First-principles data

PET-OMat-S (machine-learned potential) gives Ga1 La3 Mg2 in Cmmm a lowest zone-center optical phonon frequency (negative if imaginary) of 34.06 1/cm.

PBEsol gives Ta2GaC MAX phase in P63/mmc (+2.4% uniaxial strain along [1-100]) a lowest zone-center optical phonon frequency (negative if imaginary) of 63.40 1/cm.

r²SCAN+D4 predicts that I1 Li6 O5 P1 in F-43m has a lowest zone-center optical phonon frequency (negative if imaginary) of 129.3 1/cm, an average ε_∞ of 2.962, a directionally averaged long-wavelength refractive index of 1.721 and a double refraction (n_e − n_o) of 0.000.

r²SCAN+D3(BJ) predicts that 2H-chromium disulfide (shear strain of +5.4% between the [11-20] and [0001] directions) has a lowest zone-center optical phonon frequency (negative if imaginary) of 16.47 1/cm.

PBEsol gives Hf1 Ni1 in P2₁/m a lowest zone-center optical phonon frequency (negative if imaginary) of 95.04 1/cm.

SevenNet-l3i5 (machine-learned potential) predicts that In2AlGaS4 in I-42m has a lowest zone-center optical phonon frequency (negative if imaginary) of 16.12 1/cm.

r2SCAN predicts that WC-type molybdenum phosphide has a lowest zone-center optical phonon frequency (negative if imaginary) of 398.8 1/cm.

r2SCAN predicts that As1 P1 S4 Sc6 in C2/m has a lowest zone-center optical phonon frequency (negative if imaginary) of 132.2 1/cm.